[r2SCAN+D3(BJ)] 1T-tantalum disulfide: average DOS within approximately ±0.2 eV of the Fermi level = 0.509 states/eV per atom, mean magnitude of the group velocity on the Fermi surface = 5.266 10⁵ m/s
[GGA-PBEsol] cobalt zinc germanide (Co6ZnGe) in P4/mmm, FM ordering: average DOS within approximately ±0.2 eV of the Fermi level = 1.185 states/eV per atom, spin polarization P close to the Fermi level = -62.05 %, largest local magnetic moment (spin contribution) = 1.697 μB
[r²SCAN] Pt-Cu-Al compound PtCu2Al3 in P-3m1: average DOS within approximately ±0.2 eV of the Fermi level = 0.210 states/eV per atom, Hill-averaged shear modulus G_H = 48.22 GPa, isotropic Young's modulus in the Voigt–Reuss–Hill (VRH) scheme = 131.4 GPa, elastic stiffness c11 = 258.7 GPa, elastic stiffness c12 = 124.4 GPa, elastic stiffness c13 = 89.86 GPa
[r2SCAN+rVV10] Mo3Au5 in Cmmm, at 6 GPa: average DOS within approximately ±0.2 eV of the Fermi level = 1.139 states/eV per atom
[GGA-PBEsol] Co-Cu compound CoCu2 in P-3m1, (0001)-plane biaxial strain: +3%: average DOS within approximately ±0.2 eV of the Fermi level = 0.826 states/eV per atom, mean magnitude of the group velocity on the Fermi surface = 3.751 10⁵ m/s, spin polarization P close to the Fermi level = -58.67 %, largest local magnetic moment (spin contribution) = 1.555 μB, MAE per atom (> 0 for easy axis) = 0.028 meV per atom, MCA energy density (+ easy axis, − easy plane) = 0.390 MJ/m³
[LAK] C11b PdTi2, +1.5% axial strain in the [001] direction: average DOS within approximately ±0.2 eV of the Fermi level = 0.607 states/eV per atom, mean magnitude of the group velocity on the Fermi surface = 4.430 10⁵ m/s
[GGA-PBEsol] manganese boride (Mn2B3) in Cmcm, opposite spins on successive (001) layers: average DOS within approximately ±0.2 eV of the Fermi level = 0.589 states/eV per atom, largest local magnetic moment (spin contribution) = 1.408 μB, energy relative to the FM-initialized state = 50.96 meV per Mn atom
[HSE06+D3(BJ)] TaSn2SSe5 in P3m1, -1.5% biaxial strain in the (0001) plane: average DOS within approximately ±0.2 eV of the Fermi level = 0.192 states/eV per atom
[GGA-PBEsol] vanadium manganese silicide (V3Mn4Si) in R-3m, -2% axial strain in the [1-100] direction: average DOS within approximately ±0.2 eV of the Fermi level = 0.599 states/eV per atom, spin polarization P close to the Fermi level = -38.50 %, largest local magnetic moment (spin contribution) = 0.503 μB, strain-induced change in total energy = 4.851 meV per atom, uniaxial stress σ (positive in tension) = -6.920 GPa
[rSCAN] vanadium chromium boride (V2CrB6) in P6/mmm: average DOS within approximately ±0.2 eV of the Fermi level = 0.370 states/eV per atom, spin polarization P close to the Fermi level = -2.87 %, largest local magnetic moment (spin contribution) = 2.108 μB
[GGA-PBEsol] ZrFeRhGa in F-43m: average DOS within approximately ±0.2 eV of the Fermi level = 0.160 states/eV per atom, mean magnitude of the group velocity on the Fermi surface = 2.842 10⁵ m/s, Hill-averaged shear modulus G_H = 90.76 GPa, isotropic Young's modulus in the Voigt–Reuss–Hill (VRH) scheme = 236.4 GPa, elastic stiffness c11 = 312.7 GPa, elastic stiffness c12 = 142.8 GPa
[GGA-PBEsol] vanadium iron nitride (V3FeN) in Cmcm: average DOS within approximately ±0.2 eV of the Fermi level = 1.000 states/eV per atom